r²SCANh predicts that HgMg3O2S2 (C2, monoclinic) has a calculated E_g of 2.25 eV.
PBEsol gives an AlBa2(0 1 0) slab (C2/m, monoclinic) (film 9.1 angstroms in thickness) a work function φ of 2.29 eV.
vdW-DF2 predicts that W2AgCuAl8 (P312) has a mean density of states in a window of roughly ±0.4 eV centred on E_F of 0.502 states/eV per atom.
r²SCAN+rVV10 predicts that Pd3PtTe8 (P-3m1, trigonal) has a mean density of states in a window of roughly ±0.4 eV centred on E_F of 0.431 states/eV per atom.